Computed values

r²SCAN on HSE06 geometries run on periclase (MgO), Li-N pair (Li_Mg–N_O), Q = +3, S = 1/2, point group ~Cs finished: net spin on all the Li atoms = 0.03 electrons, net spin on all the Mg atoms = 0.02 electrons, net spin on all the N atoms = 0.57 electrons, net spin on all the O atoms = 0.38 electrons